Computed values

We ran r2SCAN+rVV10 on one H2 molecule in amorphous phase of GeSe<sub>2</sub> (at one cell's bottleneck, centred 2.59 Å from the nearest atom of the undisturbed glass, closest contact H to Se 2.77 Å, at the transition state) (remark: a learned potential made the glass) and found that its total Bader charge of the molecule is -0.03 e, its internuclear distance of the molecule's bond is 0.746 Å, its maximum atomic displacement of the glass is 0.38 Å and its glass strain energy is 0.11 eV. We ran DFT-HSE06 on the P_Si–H complex near the Si(001)/HfO<sub>2</sub> interface (3.1 Å into the Si from interface 1, the upper (001) face of Si against HfO2) (remark: one site in one model; its depth differs with its charge) and found that its net spin polarization N↑ − N↓ in charge state +1 is 1 Bohr magnetons and its peak single-atom spin from Hirshfeld population analysis, on Si, in the +1 charge state is 0.42 Bohr magnetons. When the transition state for the gas-phase protolysis reaction Ga(CH<sub>3</sub>)<sub>3</sub> + PH<sub>3</sub> → Ga(CH<sub>3</sub>)<sub>2</sub>(PH<sub>2</sub>) + CH<sub>4</sub> (singlet path) is calculated with ωB97X-D3(BJ), the H-C distance (forming bond) is 1.53 Å and the MBO(H···C) for the bond being formed is 0.30. When the reaction I2* → 2 I* on Mo/Si-terminated tetragonal MoSi2(110) is calculated with RPBE//rev-vdW-DF2 (remark: no saddle, as the path falls straight to the products; a reactant or product has no intact minimum), the apparent activation energy along the proposed path, relative to the reactant in the gas phase is -1.02 eV. We ran DD-PBE0 on HSE06 geometries on an Au<sub>In</sub> center in indium phosphide (charge +1, spin 3/2, about Td symmetry, nucleus: P with 1 Au at 2.45 Å and 3 In at 2.58 Å, 2.45 Å from the atom with the most spin, mean of 4 alike) (remark: the ground state is unsure; the isotropic part lacks core polarization) and found that its isotropic ³¹P hyperfine coupling constant is 46.5 MHz and its dipolar ³¹P hyperfine coupling T (A∥ = A<sub>iso</sub> + 2T) is 24.4 MHz. We ran r2SCAN+rVV10 on the reaction O-GeCl3* + H2O → O-GeCl2(OH)* + HCl (co-reactant's ligand exchange; following O-H* + GeCl4 → O-GeCl3* + HCl; the grafted Ge is bonded to one O of the surface) on α-cristobalite SiO2(101) with 4.9 single silanols per nm² (1.63 nm² cell) (remark: charges from the smooth valence density) and found that its Bader atomic charge on the reacting Ge centre at the saddle point is 2.22 e and its Bader atomic charge on the reacting Cl centre at the saddle point is -0.66 e. When the band of the symmetric N-H stretch of NH2 bonded to Si (one mode per cell) at the reacting site after the step N-H* + Hf(NEtMe)4 → N-Hf(NEtMe)3* + HNEtMe on β-Si<sub>3</sub>N<sub>4</sub>(0001) with 6.0 NH<sub>2</sub>/nm² and 6.0 NH/nm² (1.5 nm² cell) is calculated with rev-vdW-DF2 (remark: such values missed their lab check in r2SCAN+rVV10; the product may have lower forms), the harmonic frequency is 3375 cm-1. When the etch step (*Si)2(*SiCl)CCl + HCl(g) → (*Si)2CHCl + *SiCl2 (HCl breaking the C-Si dimer bond; C in place of the reacting Si atom) on Si(100)-(2×1), with one Cl on each dimer atom (1.18 nm² cell) is calculated with HSE06-D3(BJ)//r2SCAN+rVV10 with a ωB97M-V cluster correction (remark: not checked against measurements), the adsorption energy E<sub>ads</sub> before reaction (negative = exothermic) is -0.15 eV and the product energy minus the sum of the isolated reactant energies is -1.41 eV. When an O atom (neighbours Ga at 1.86 Å (which has 5 O), In at 2.06 Å (6 O), In at 2.06 Å (3 O); 3.83 Å from the defect) at an O vacancy (charge +1; the missing O was bonded to 1 In and 2 Ga; nearest metals In at 2.1 Å, Ga at 2.2 Å, Ga at 2.4 Å, Ga at 2.8 Å and Ga at 2.8 Å) in amorphous In-Ga oxide (In:Ga = 1:5) is calculated with LAK on r2SCAN geometries (remark: not checked against measurements; a learned potential made the glass; this form is never the stable one in HSE06), the ¹⁷O isotropic hyperfine coupling constant is -73.1 MHz, the ¹⁷O HFC tensor principal value of least magnitude is -61.7 MHz, the principal value of A(¹⁷O) with the second-largest magnitude is -61.9 MHz and the principal ¹⁷O HFCC (largest in magnitude) is -95.6 MHz. When RP-phase Sr<sub>5</sub>Ti<sub>4</sub>O<sub>13</sub> co-doped with 2 La and 2 Na at the Sr site per 2 f.u. (lowest arrangement found, stress-free, space group P1) is calculated with r2SCAN+rVV10 (remark: not checked against measurements; its symmetry isn't settled), the mean distance between sodium and its coordinating neighbours is 2.632 Å, the shortest bond distance involving sodium is 2.405 Å, the ECN of Na is 7.7, the maximum sodium offset with respect to its site in the ideal structure is 0.12 Å, the mean distance between lanthanum and its coordinating neighbours is 2.634 Å and the shortest bond distance involving lanthanum is 2.456 Å. We ran r2SCAN ΔSCF on r2SCAN+rVV10 geometries on a C atom (in CH3; bonded to 3 H, and to Al of the surface) of the adsorbed product of the step AlMe2(OiPr) → AlMe(OiPr)* + Me* on Al(111) (clean surface) (coverage 0.91 per nm²) (remark: its lab check passed, but had no case like this; the product may have lower forms) and found that its C 1s binding energy (referenced to the Fermi level, calibrated to one measured line) is 283.16 eV. We ran r2SCAN + transition-state theory on interstitial oxygen in amorphous indium gallium zinc oxide (In:Ga:Zn = 1:1:2) (mean over sites) (remark: a learned potential made the glass; not checked against measurements; it may sooner change its charge at most sites; a lower hop is often missed) and found that its log10 of the per-second rate at which the O–O bond moves to another pair of O by its lowest-barrier path, charge state 0, at 100 °C is -0.4, its log10 of the per-second rate at which the O–O bond moves to another pair of O by its lowest-barrier path, charge state 0, at 250 °C is 3.5 and its log10 of the per-second rate at which the O–O bond moves to another pair of O by its lowest-barrier path, charge state 0, at 400 °C is 5.7. When Rh(MeCp)(chd) adsorbed on Rh(211) precovered with 11.2 H per nm² (1.78 nm² cell, chd: 1,3-cyclohexadiene) is calculated with RPBE//rev-vdW-DF2 (remark: the same calculation in rev-vdW-DF2 missed its lab check on clean surfaces; an adsorbate's ring lies on the surface, and has nearly left its metal), the adsorption energy E<sub>ads</sub> (negative = bound) is 0.94 eV and the change in adsorbate binding energy from the clean surface (positive = weakened, negative = strengthened) is 1.01 eV. We ran PBEsol on r2SCAN+rVV10 geometries on a free-standing (101) film of 6 cation layers cut from polar orthorhombic (Pmn21) HfO2 (indexed on a 3.4 × 5.1 × 3.8 Å cell, with 1 H2O taken up on each face per 26 Å² cell, faces named by its polarization as cut) (remark: the same calculation in r2SCAN+rVV10 missed its lab check; the film left that phase as it relaxed, and what it became depends on the search; rough, as the bare film leaves this phase) and found that its reaction energy per H<sub>2</sub>O taken up by the bare film (negative if exothermic) is -1.608 eV. When an O atom (bonded to 2 In and 1 Zn; to 3 In without the defect; 1.56 Å from the defect) at interstitial H (charge -1; as a hydroxyl; nearest metals In at 2.6 Å, In at 2.7 Å, In at 2.7 Å, In at 3.0 Å and In at 3.1 Å) in amorphous InZnO_x (In/Zn = 5/1) is calculated with DFT-r2SCAN (remark: such values missed their lab check; a learned potential made the glass; it may ionize in a larger cell; metals trap two of the electrons, and in HSE06 such forms are almost never as stable as charge +1; includes a lasting rearrangement of the glass), the nuclear quadrupole coupling constant C_Q of ¹⁷O is 1.77 MHz and the asymmetry parameter η of the electric field gradient tensor is 0.35. We ran DFT-r2SCAN on the N knock-on in gallium nitride (space group P6<sub>3</sub>mc, #186) (wurtzite structure, bonded to 4 Ga, 192-atom cell at 0 K, kicked about 3° off the line of one of its bonds, away from that neighbour, 68° from pointing at a bonded neighbour, 107° from the c axis, on a line that passes 1.4 Å from the N atom 4.3 Å ahead, one trajectory after a recoil of 17.2 eV) (remark: not checked against measurements) and found that its trajectory maximum of E<sub>pot</sub> − E<sub>pot</sub>(perfect crystal) is 13.93 eV. When an O atom (bonded to 1 In and 2 Ga at 1.84 to 2.05 Å) in amorphous mixed oxide of indium, gallium and zinc in the atomic proportions 2:1:2 (defect-free, quenched sample 6) is calculated with DFT-r2SCAN (remark: such values missed their lab check; a learned potential made the glass; the sign means little, as η is near 1), the nuclear quadrupole coupling constant C_Q of ¹⁷O is 4.08 MHz and the asymmetry parameter η of the electric field gradient tensor is 0.99. When a C dangling bond (backed by three Si) with added OH near the interface of Al2O3 on 4H-SiC(0001) (1.1 Å into the 4H-SiC from interface 2, the C face, (000-1), of 4H-SiC against Al2O3) is calculated with TASK (remark: one site in one model; shallow levels aren't counted; a lower structure may be missing; the passivant also bonds to other atoms; the passivant doesn't stay bonded at the defect; the defect moves or rebonds away from this site; its depth differs with its charge), the most stable defect charge state at the valence-band edge of 4H-SiC is 1 e and the stable charge state at the CBM of 4H-SiC is 0.00 e. We ran r2SCAN+rVV10 on the etch step ClF3(g) → ClF2 (on 3 Sr) + F (on 2 Sr) (ClF3 breaking its Cl-F bond) on adsorbate-free, SrO-terminated (001) slab of tetragonal SrTiO<sub>3</sub> (1.21 nm² cell) (remark: not checked against measurements) and found that its reaction energy with the separated reactants as the zero of energy is -4.04 eV. We ran DFT-HSE06 on Cu on La's site in hexagonal La2O3 (space group P-3m1) (charge +1, spin 1/2, about C1 symmetry, nucleus: La with 7 O at 2.33 to 2.81 Å, 2.81 Å from the atom with the most spin) (remark: a lower, rearranged state exists) and found that its spin-up minus spin-down electron count in the atom's Voronoi cell is -0.004 electrons and its d-orbital spin population in the atom's PAW sphere is -0.002 electrons. When a V<sub>Ti</sub> center in rutile titanium dioxide (net spin 1 μB at charge -3 and 0 μB at charge -4) is calculated with DD-r2SCAN (remark: one charge is never the lowest (negative U); depends on the cell's size; such barriers missed their lab check, and real ones can be far lower), the classical electron-capture energy barrier from the crossing of the configuration-coordinate curves, initial charge -3 is 0.44 eV. We ran DFT-r2SCAN on the N<sub>O</sub>–Si<sub>Y</sub> center in C-type yttrium oxide (in its lowest form at each charge) (remark: not checked against measurements) and found that its lowest principal value of the force dipole tensor at defect charge q = 0 (positive when it dilates the crystal) is -14.1 eV, its second-largest principal component of the elastic dipole tensor for charge state 0 (positive if the defect expands the lattice) is -12.5 eV and its largest eigenvalue of the defect force-dipole tensor at charge 0 (positive when the defect expands the lattice) is -9.1 eV. We ran ωB97X-D3(BJ) on the gas-phase protolysis Sc(Me-amd)Cp2 + HCOOH → Sc(HCOO)Cp2 + HMe-amd (HMe-amd: N,N'-dimethylacetamidine, Me-amd: N,N'-dimethylacetamidinate) and found that its r(Sc–N) of the reacting bond in the first reactant is 2.18 Å, its Mayer's bond order for the reacting scandium-nitrogen bond in the first-listed reactant is 1.16, its Hirshfeld charge q_Sc in reactant 1 is 0.42 e, its length of the hydrogen–oxygen bond that reacts in the second reactant is 0.97 Å and its H-O Mayer BO (reacting bond, reactant 2) is 0.95. When diffusion of the pair of substitutional Sn and a vacancy on Ni sites along the Σ3 (112)[1-10] symmetric tilt grain boundary in CsCl-type NiAl is calculated with RPBE (remark: not checked against measurements), the segregation energy referenced to the identical defect in bulk NiAl (negative values favor segregation) is -1.21 eV.